crystal	symmetry	case	theory	result
TiMn2	P63/mmc	(21-30) surface	r2SCAN	surface energy 2.25 J/m2
molybdenite (MoS2)	P63/mmc, hexagonal	-	HSE06	calculated least direct gap 2.08 eV; calculated band gap with spin-orbit coupling 1.45 eV